First-principles data

silicon-I, substitutional Mo, charge 0, spin 1, about Td symmetry, nucleus: Si with 4 Si at 2.35 to 2.36 Å, 3.89 Å from the atom with the most spin, mean of 12 alike
functional: DD-PBE0 on HSE06 geometries
remark: the isotropic part lacks core polarization
isotropic hyperfine interaction with the ²⁹Si nucleus: -15.3 MHz
b(²⁹Si) (A∥ = a + 2b): -1.04 MHz

beta-Si3N4 [P63/m], Cr on Si's site, charge +1, spin 1/2, about Cs symmetry, nucleus: Si with 4 N at 1.72 to 1.76 Å, 3.11 Å from the atom with the most spin, mean of 2 alike
functional: DD-PBE0 on HSE06 geometries
remark: the isotropic part lacks core polarization
isotropic hyperfine interaction with the ²⁹Si nucleus: -2.99 MHz
b(²⁹Si) (A∥ = a + 2b): -0.64 MHz

4H-silicon carbide, F incorporated on the C sublattice, 4H polytype, charge 0, spin 1/2, on the quasi-cubic site of C, about Cs symmetry, nucleus: Si with 4 C at 1.87 to 1.89 Å, 3.33 Å from the atom with the most spin
functional: HSE06
remark: the isotropic part lacks core polarization
isotropic hyperfine interaction with the ²⁹Si nucleus: -41.4 MHz
b(²⁹Si) (A∥ = a + 2b): -3.64 MHz

alpha-quartz silicon dioxide [P3221], complex of As incorporated on the Si sublattice and Mg incorporated on the Si sublattice, charge 0, spin 1/2, about C1 symmetry, nucleus: Si with 4 O at 1.61 to 1.63 Å, 3.77 Å from the atom with the most spin
functional: PBEsol on HSE06 geometries
remark: HSE06, which gave the structure, may spread the hole too far; the isotropic part lacks core polarization
isotropic hyperfine interaction with the ²⁹Si nucleus: 14.8 MHz
b(²⁹Si) (A∥ = a + 2b): -1.14 MHz

Si2N2O [Cmc21], B on Si's site, charge +1, spin 1, about C1 symmetry, nucleus: Si with 1 O at 1.61 Å and 3 N at 1.70 to 1.82 Å, 3.4 Å from the atom with the most spin, mean of 2 alike
functional: HSE06
remark: the isotropic part lacks core polarization
isotropic hyperfine interaction with the ²⁹Si nucleus: 13.4 MHz
b(²⁹Si) (A∥ = a + 2b): -0.26 MHz